With DFT-LDA, we obtain for orthorhombic Ti₂PtNiSi₂ (Pmc2₁) (remark: doubtful: it includes the strain energy of another functional's geometry) a ΔH_f of -0.99 eV per atom.
With DFT (PBEsol), we obtain for Zr substituting for Nb in NbV2MoO6 (R3) (1 in 4) (remark: doubtful) an energy of substitution of -1.74 eV.
When Te (P3121) is measured, the electron affinity is 4.6 eV. With DFT-LDA, we obtain for a (0001)-oriented surface of trigonal tellurium (P3₁21) (d_slab = 17.9 Å) an electron affinity of 5.25 eV.
Calculations on a (1 0 0)-oriented surface of tetragonal PtCuAl₄ (I422) (d_slab = 6.1 Å) with MS2 yield a density of states N(E) averaged over approximately E_F ± 0.2 eV of 0.442 states/eV per atom.